tetragonal KCo2Se2 in No. 139 by r²SCAN (remark: doubtful: it relaxed to a cell whose proportions differ from the given one's by over 8%) → V/N 21 Å^3/atom
half-Heusler ZrIrAs in F-43m, (110) surface, 17.2 Å film by r²SCAN → WF 3.9 eV
monoclinic In8P3Sb5 in No. 8 by r²SCAN → V/N 31 Å^3/atom
cubic ZrScAl6 in No. 225 by rVV10 (remark: doubtful: it includes the strain energy of another functional's geometry) → ΔE_mix vs. Pm-3m ScAl3 and Pm-3m ZrAl3 -8.667 meV/atom